First-principles data

Hf₂ZnN in P6₃/mmc, No. 194 / r2SCAN meta-GGA (remark: metallic, and in good metals electrons carry most of the heat) / electronic thermal conductivity by Wiedemann Franz at 300 K (PBEsol): 19 W/(m K) / bulk over shear modulus: 1.62 / longitudinal sound speed: 4.90 km/s / transverse sound speed: 2.85 km/s / mean sound speed: 3.16 km/s / Debye temperature: 377 K / minimum lattice thermal conductivity: 0.95 W/(m K)
MgPtCu₄ in F4̄3m, No. 216 / r2SCAN meta-GGA (remark: metallic, and in good metals electrons carry most of the heat) / electronic thermal conductivity by Wiedemann Franz at 300 K: 72 W/(m K) / bulk over shear modulus: 2.66 / longitudinal sound speed: 4.74 km/s / transverse sound speed: 2.37 km/s / mean sound speed: 2.66 km/s / Debye temperature: 336 K / minimum lattice thermal conductivity: 0.95 W/(m K)